Simulation summary

MoNi2, (001)-oriented film, about 11 Å thick, with Si for the outermost Ni by r2SCAN meta-GGA => vacuum work function 5.10 eV